First-principles data

Zr6CN5 (P-3m1) by r2SCAN meta-GGA → lattice parameter a 3.263 Å, cell parameter along the c axis 15.95 Å
YLaC2I2 (Cm) by PBE+D3(BJ) → lattice parameter a 7.387 Å, b lattice parameter 3.973 Å, cell parameter along the c axis 10.57 Å, mass per unit volume 5.423 g/cm³, average distance from each atom to its closest neighbor 2.301 Å, β (conventional cell) 93.56 deg
SnSTe (P3m1), point defect Ga_Sn (site 2 of 4), 25% Ga doping by r²SCAN+D3(BJ) → lattice parameter a 3.795 Å, cell parameter along the c axis 26.26 Å, avg. dopant–NN distance (6 neighbors) 2.888 Å, relative change in mean atomic volume -0.965 %
In6P5Sb (P1), point defect Sn_P (site 4 of 5), 1/15 substitution by DFT (PBEsol) → lattice parameter a 4.242 Å, b lattice parameter 8.539 Å, cell parameter along the c axis 9.520 Å, avg. dopant–NN distance (4 neighbors) 2.730 Å, relative change in mean atomic volume 1.585 %